First-principles data

Within r2SCAN on HSE06 geometries, the O-Sn pair (O_i–Sn_Hf) in monoclinic hafnium oxide in P2_1/c, #14 (charge -1, spin 1/2, about C1 symmetry, nucleus: O with 1 O at 2.04 Å and 3 Hf at 2.08 to 2.20 Å, 2.04 Å from the atom with the most spin) (remark: this charge is never the stable one) is found to have an eQV_zz/h at the ¹⁷O nucleus of -3.94 MHz and a net unpaired spin inside the atomic Voronoi polyhedron of 0.374 electrons.